We ran hybrid DFT (HSE06) on Zn on Si's site in diamond cubic Si [Fd-3m] (charge -1, spin 1/2, about Cs symmetry, nucleus: Si with 3 Si at 2.34 to 2.35 Å and 1 Zn at 2.50 Å, with the most spin) and found that its atomic spin population (Voronoi partitioning) is 0.310 electrons, its s-projected spin magnetization within the atom's PAW sphere is 0.017 electrons, its p-projected spin magnetization within the atom's PAW sphere is 0.124 electrons and its d-projected spin magnetization within the atom's PAW sphere is 0.001 electrons.